Calculated properties

Compound & Space group & System & Theory & Remark & Result \\
\hline
a-HfO$_{2}$ (6.7 OH/nm²) & - & reaction [C4H4N]* + Hf(NMe2)4 → NMe2* + [C4H4N]Hf(NMe2)3 (Hf(NMe2)4 = tetrakis(dimethylamido)hafnium) at a full inhibitor layer of pyrrole (bound by pyrrole + OH* → C4H4N* + H2O; 3.3 per nm²), supercell area of 1.19 nm² & optB88-vdW//r²SCAN+rVV10 & not checked against measurements; in the adsorbed product the ligand only bridges to the surface; one patch of a glass that a learned potential made; other bonds change too & reaction energy from the separated reactants to the adsorbed products -0.72 eV \\
Be-doped GaN (P63mc, 6.25% of Ga sites substituted, 2.7×10²¹ cm⁻³) & - & periodically doped with neutral impurities, r2SCAN cell parameters from before doping, excluding SOC & TASK on r²SCAN geometries & not checked against measurements; the Fermi level is uncertain & E$_{VBM}$ − E$_{F}$ 0.240 eV; E$_{C}$ − E$_{F}$ 3.258 eV \\
HI adsorbed on bare Ru(0001) & - & coverage 0.99 per nm², reacted: split into I (on Ru) and H (on Ru), 1 I-H bond opened & rev-vdW-DF2 & the same calculation in r2SCAN+rVV10 missed its lab check; other products may be lower & energy change on reactive adsorption of the gas-phase molecule (negative if exothermic) -3.20 eV \\
Pca2₁ HfO$_{2}$ with Al on 3.12% and Nb on 3.12% of the cation sites & - & zero external stress, single Hf$_{30}$AlNbO$_{64}$ SQS cell, concerted ferroelectric switching via tetragonal geometry & DFT-LDA & the same calculation in r2SCAN+rVV10 missed its lab check; the tetragonal structure is distorted; real films switch at far lower fields & forward-switching intrinsic E$_{c}$, from the steepest gradient of the energy–polarization path 17.3 MV/cm; intrinsic coercive field for backward switching, from the steepest slope of the energy path 16.6 MV/cm \\
Hf$_{2}$Ni$_{3}$Si$_{4}$ & Cmce & at the r2SCAN equilibrium geometry, lattice constants ordered a < c < b & PBEsol + Boltzmann transport with a constant mean free path & not checked against measurements & Δρ$_{⊥}$/ρ$_{0}$ (orbital, averaged over three axes, Bλ = 100 T·nm) 2.0 %; Δρ$_{⊥}$/ρ$_{0}$ (orbital, averaged over three axes, Bλ = 1000 T·nm) 49 %; orbital magnetoresistance with field parallel to current (average of three axes, B times mean free path = 100 T nm) 0.79 %; orbital magnetoresistance with field parallel to current (average of three axes, B times mean free path = 1000 T nm) 16 % \\
Re at the Σ13 (510)[001] symmetric tilt grain boundary in bcc Mo & - & one solute atom per 0.76 nm² & RPBE & only its sign in r2SCAN was checked against measurements & change in Griffith work of interfacial separation per solute atom (Rice-Wang, negative if embrittling), solute at the energetically preferred site on either fracture surface 0.15 eV \\
CCCCC adsorbed on Si-terminated NiSi2(111) & - & - & optB88-vdW//rev-vdW-DF2 & the same calculation in rev-vdW-DF2 missed its lab check & ΔE$_{f}$ [CH$_{4}$(g)/H$_{2}$(g) reference] 10.57 eV \\
In-Ga-O in the amorphous phase (In:Ga at. ratio 1:2) & - & O atom (bonded to 1 In and 2 Ga; 3.01 Å from the defect) at an O vacancy (charge 0; the missing O was bonded to 1 In and 2 Ga; nearest metals Ga at 1.6 Å, Ga at 1.8 Å, In at 2.2 Å, Ga at 3.2 Å and Ga at 3.5 Å) & r2SCAN meta-GGA & not checked against measurements; a learned potential made the glass; with the core hole its sign may differ & O 1s BE shift (initial state only) vs. mean O BE of the defect-free film 1.01 eV; initial-state O 1s core-level shift (CLS) from the same atom's binding energy in the pristine structure 0.38 eV \\
amorphous Ga-Zn oxide (Ga:Zn = 1:1) & - & Ga atom (neighbours O at 1.85, 1.85 and 1.85 Å; nearest metal Ga at 2.80 Å; 1.7 Å from the defect) with the most spin in its sphere at an O vacancy (charge +1; the missing O was bonded to 2 Ga and 2 Zn; nearest metals Ga at 1.7 Å, Zn at 2.0 Å, Ga at 2.5 Å, Zn at 2.7 Å and Zn at 2.9 Å) & HSE06 on r²SCAN geometries & not checked against measurements; a learned potential made the glass; this method's Ga and In couplings were 30 to 70% too small in two measured radicals; the isotropic part lacks core polarization; this form is never the stable one in HSE06 & ⁶⁹Ga isotropic hyperfine coupling constant 1896 MHz; ⁶⁹Ga principal hyperfine coupling (smallest in magnitude) 1825 MHz; ⁶⁹Ga hyperfine coupling A$_{yy}$ (intermediate-magnitude principal value) 1828 MHz; largest-magnitude ⁶⁹Ga A-tensor principal component 2035 MHz \\
zinc blende aluminum arsenide & - & point defect P$_{\mathrm{Al}}$, charge state +2, free-carrier scattering neglected, defect concentration 1 × 10²⁰ cm⁻³ & HSE06 (partly with r²SCAN force constants) + T-matrix and Boltzmann transport & the same calculation in r2SCAN missed its lab check on dopants that give free carriers & mean phonon-defect scattering rate τ⁻¹ at 0.5 THz from the mass perturbation V$_{M}$ alone 4.5e-05 ns⁻¹; mean phonon-defect scattering rate τ⁻¹ at 1 THz from the mass perturbation V$_{M}$ alone 0.00081 ns⁻¹; mean phonon-defect scattering rate τ⁻¹ at 1.5 THz from the mass perturbation V$_{M}$ alone 0.0051 ns⁻¹; mean phonon-defect scattering rate τ⁻¹ at 2 THz from the mass perturbation V$_{M}$ alone 0.024 ns⁻¹; mean phonon-defect scattering rate τ⁻¹ at 3 THz from the mass perturbation V$_{M}$ alone 0.26 ns⁻¹; mean phonon-defect scattering rate τ⁻¹ at 4 THz from the mass perturbation V$_{M}$ alone 0.22 ns⁻¹ \\
rutile TiO$_{2}$ & - & fully strained epitaxial (100) film on WO$_{2}$, C2 phase, ideal rutile axes & r²SCAN+rVV10 & not checked against measurements; one mode may be slightly unstable; undoped rutile TiO2 comes out much too soft & mean polar displacement Δ_Ti along a 0.000 Å; mean polar displacement Δ_Ti along b 0.000 Å; mean polar off-centring of titanium along the c axis 0.001 Å; ionic contribution to the polarization based on formal charges 0.2 μC cm⁻² \\
gaseous PtOCl2 & - & name: dichlorooxoplatinum & ωB97M-V without VV10//ωB97X-D3(BJ) & not checked against measurements; a ground state's spin is unsure & mean static electronic polarizability volume α′ 10.9 Å³ \\
dissociative electron attachment to gas-phase ReO$_{2}$F$_{2}$ yielding ReO$_{2}$F⁻ + F & - & - & ωB97M-V//ωB97X-D3(BJ) & not checked against measurements & 0 K thermochemical threshold energy 1.93 eV \\
non-crystalline Ga$_{2}$O$_{3}$ & - & Ga atom (bonded to 4 O at 1.82 to 1.89 Å) (the lower in coupling of 2 such), quenched structure 3, no defects & HSE06 on r²SCAN geometries & such values missed their lab check; a learned potential made the glass & nuclear quadrupole coupling constant C_Q of ⁷¹Ga -18.0 MHz \\
heavily doped InP (F-43m) with 3.12% substitution of In by Cd ([Cd] = 6.1×10²⁰ cm⁻³) & - & periodically repeated neutral impurity, at the pure host's r2SCAN+rVV10 lattice constants, SOC not included & TASK on r²SCAN geometries & not checked against measurements & Fermi energy measured down from the top of the valence band in the dopant-free host with as many holes and a uniform neutralizing background 0.182 eV \\
O$_{2}$ on a β-Si$_{3}$N$_{4}$(0001) substrate with OH and NH areal densities of 6.0 and 6.0 nm⁻², respectively & - & intact molecule, surface coverage 0.67 nm^-2 & r²SCAN+rVV10 & the surface is metastable, as it has a lower form & total Bader charge summed over the adsorbate atoms, net of nuclear charge -0.01 e; vacuum level shift ΔE$_{vac}$ due to adsorption -0.04 eV; adsorbate magnetic moment, Hirshfeld spin analysis, magnitude 1.98 μ_B \\